DFT results

Ba9Mn7O21 (No. 167) / r²SCAN / modulus of rigidity (G) 53 GPa / Young's modulus 137 GPa
LiMnF3 (R-3) / r2SCAN+U / modulus of rigidity (G) 25 GPa / Young's modulus 68 GPa
LiMg2Si4As7 (No. 4) / LDA / modulus of rigidity (G) 28 GPa / Young's modulus 73 GPa
Lu2Hf5N8 (No. 139) / r²SCAN / modulus of rigidity (G) 170 GPa / Young's modulus 408 GPa
Pd3S (No. 63) / LDA / modulus of rigidity (G) 50 GPa / Young's modulus 136 GPa
ZnGa2As2S (No. 44) / r²SCAN / modulus of rigidity (G) 43 GPa / Young's modulus 107 GPa
Sb2O3Cl3 (No. 155) / r2SCAN+rVV10 / modulus of rigidity (G) 24 GPa / Young's modulus 62 GPa
La2Si2ON4 (No. 4) / PBEsol / modulus of rigidity (G) 69 GPa / Young's modulus 179 GPa